[PBEsol] Mg2SnSiO6 (R3): conduction-band effective mass = 0.37 m₀
[LDA] SrCaTi2O6 (P4mm), +3.6% biaxial strain in the (001) plane: conduction-band effective mass = 0.57 m₀
[GFN1-xTB (tight binding)] rutile TiO₂ (#136), -1.6% uniaxial deformation along [001]: conduction-band effective mass = 1.13 m₀ [expt.: unstrained TiO2 (anatase, I41/amd): electron mass 1 m_e (smallest effective mass, slightly oxygen-deficient)]
[optB88-vdW] GaAl₂BN₄ (#25), under an applied pressure of 8 GPa: conduction-band effective mass = 0.33 m₀
[PBEsol] α-NaS (P-62m), +3% uniaxial strain along [11-20], other dimensions held: conduction-band effective mass = 0.35 m₀
[revPBE] Ga₅AlP₆ (#156), [0001]–[11̄00] shear strain: +6.75%: conduction-band effective mass = 0.40 m₀
[PBEsol] YScAlN₃ (#44) (remark: doubtful): conduction-band effective mass = 0.28 m₀
[PBEsol] InGaAl₄N₆ (#156), ε_biax = +1.5% in the (0001) plane: conduction-band effective mass = 0.27 m₀
[PBEsol] GaSe, 2D sheet: conduction-band effective mass = 0.25 m₀
[LDA] Sn₃GeSi₂N₈ (#44), [001]–[010] shear strain: +1.12%: conduction-band effective mass = 0.19 m₀
[PBE] ordered Sn₀.₅Si₀.₅O₂ (#5), +2% uniaxial deformation along [001]: conduction-band effective mass = 0.66 m₀
[LDA] TiBr2, sheet: conduction-band effective mass = 0.84 m₀